Calculated properties

1. reduced-density amorphous InGaZnO₄ (ρ = 5.24 g cm⁻³), O vacancy (charge +1; the missing O was bonded to 1 In and 3 Zn; nearest metals In at 1.9 Å, Zn at 2.3 Å, Zn at 2.3 Å, Zn at 2.5 Å and Ga at 3.8 Å): DFT (r2SCAN) (remark: not checked against measurements; a learned potential made the glass; this form is never the stable one in HSE06) In, Ga and H hyperfine-induced ESR width (SD of the full spectrum about its centre) 320.9 mT, RMS field spread σ_B of the whole In, Ga and H EPR hyperfine pattern about its center of gravity (largest single-nucleus contribution excluded) 10.3 mT, spin participation ratio (as a fraction of a cell of about 170 atoms) 0.044